PBEsol ΔSCF on r2SCAN+rVV10 geometries predicts that a surface Mg atom (bonded to 5 O, and to F of the adsorbate; 1.1 Å below the adsorbate-free surface's top heavy atom; Mg-O 1.99 to 2.16 Å, Mg-adsorbate F 1.96 Å) beside reacted WF6 (split into F5OW (with O from the slab, with no bond to the surface) and F (on Mg)) on hydroxylated MgO(111), with 13.1 bridging OH per nm² (coverage 1.09 per nm²) (remark: its lab check passed, but had no case like this; its calibration, in a metal, may not carry over; other products may be lower) has a BE(Mg 2p3/2) relative to E_vac of the surface prior to adsorption (single-line experimental calibration) of 51.72 eV.